Computed values

r²SCAN on r²SCAN+rVV10 geometries predicts that a freestanding ZnO thin film with (101̄0) orientation and 6 cation layers derived from the wurtzite structure (P63mc) (bare 2×1 supercell of 34 Å² with 1 Ca substituting for Zn, dopants in cation layer 2 from the surface) (remark: the same calculation in r2SCAN+rVV10 missed its lab check) has a segregation energy per Ca atom from the film center, negative if favored of 0.011 eV per Ca. one-shot HSE06 on r²SCAN+rVV10 orbitals and geometries gives a free-standing (100) slab of polar orthorhombic (Pca21) ZrO₂ with 6 cation layers (calcium substituted for zirconium in the second cation layer, 1 Ca and 1 oxygen vacancy per 51 Å² (1×2) cell, bare surfaces, polar axis along c) (remark: the same calculation in r2SCAN+rVV10 missed its lab check; the doped film is only metastable with the dopants in the middle; includes a rearrangement of a face with the dopants in the middle) a segregation energy per Ca atom from the film center, negative if favored of -0.511 eV per Ca.